Al₃Cu₂ (space group P3̄m1, No. 164), Hf replacing Cu (HfCu), on 1 of 12 sublattice sites by r2SCAN+SOC (remark: doubtful) → substitution energy 1.96 eV
ZrGe₂Si₃N₈ (space group Imm2, No. 44), C replacing N (CN) (next to 1 Ge and 3 Si), on 1 of 16 sublattice sites by DFT (r2SCAN) → substitution energy 3.36 eV